First-principles data

- 4H-silicon carbide, sulfur incorporated on the carbon sublattice neighboring the silicon vacancy, at the h site of Si and the k site of C, spin moment 1 μB in charge state +1 and 2 μB in charge state 0: DD-r2SCAN (remark: the spin is unsure; may be a broken-symmetry spin state; such values missed their lab check) vertical emission energy for radiative electron capture at charge state +1 1.64 eV, vertical photoionisation energy for electron release from charge state 0 2.38 eV, Eem for hole capture at q = 0 (vertical, if radiative) 1.12 eV, vertical excitation energy from the VBM to the defect level, initial charge state +1 1.86 eV
- α-Al2O3 (R-3c), C on O's site, net spin 0 μB at charge +6 and 1 μB at charge +5, in a metastable form at charge +6: HISS (remark: it has rearranged away from the named sites; one charge is never the lowest (negative U); the same atoms are lower as another defect; an unsure charge correction; such values missed their lab check) vertical emission energy for radiative electron capture at charge state +6 5.16 eV, vertical excitation energy from the VBM to the defect level, initial charge state +6 4.29 eV
- monoclinic ZrO2 (P21/c), C on O's site, on the O site with 3 Zr neighbours at a mean 2.09 Å, net spin 2 μB at charge +2 and 1 μB at charge +1, in a metastable form at charge +2: DD-r2SCAN (remark: one charge is never the lowest (negative U); the host also self-traps holes; such values missed their lab check) Eem for hole capture at q = +1 (vertical, if radiative) 2.15 eV, vertical excitation energy from the VBM to the defect level, initial charge state +2 4.16 eV
- monoclinic hafnia (P21/c, #14), tungsten incorporated on the hafnium sublattice neighboring an interstitial hydrogen atom, M_tot = 0 μ_B at q = +3, M_tot = 1 μ_B at q = +2: DD-r2SCAN (remark: the pair isn't bound at some charges; the host also self-traps holes; such values missed their lab check) Eem for hole capture at q = +2 (vertical, if radiative) 2.01 eV, vertical excitation energy from the VBM to the defect level, initial charge state +3 3.92 eV
- β-Ga2O3 (C2/m), Bi on Ga's site, on the Ga site with 6 O neighbours at a mean 2.00 Å, net spin 1 μB at charge +1 and 0 μB at charge 0: r2SCAN meta-GGA (remark: the host also self-traps holes; such energies were too low in their lab check) Eem for hole capture at q = 0 (vertical, if radiative) 0.47 eV, vertical excitation energy from the VBM to the defect level, initial charge state +1 2.20 eV
- silicon-I, silicon self-interstitial, N↑ − N↓ equivalent to 1 μB at q = +1 and 0 μB at q = 0, higher-lying local minimum at q = +1: DD-r2SCAN (remark: one charge is never the lowest (negative U); such values missed their lab check) vertical emission energy for radiative electron capture at charge state +1 0.32 eV, vertical photoionisation energy for electron release from charge state 0 1.10 eV, vertical excitation energy from the VBM to the defect level, initial charge state +1 0.83 eV
- HZO (HfZrO4) (Pc, #7), fluorine incorporated on the oxygen sublattice, on the O sublattice with 1 Hf and 2 Zr neighbours, average bond length 2.11 Å, total magnetization 0 μB for q = +1 and 1 μB for q = 0, in a metastable structure at q = +1: HSE06 hybrid DFT (remark: the host also self-traps holes; such energies were too low in their lab check) Eem for hole capture at q = 0 (vertical, if radiative) 4.23 eV
- hexagonal gallium(III) nitride, lithium incorporated on the gallium sublattice neighboring zinc incorporated on the gallium sublattice, M_tot = 2 μ_B at q = +1, M_tot = 1 μ_B at q = 0: DD-r2SCAN (remark: such values missed their lab check) vertical emission energy for radiative electron capture at charge state +1 1.82 eV, vertical excitation energy from the VBM to the defect level, initial charge state +1 1.87 eV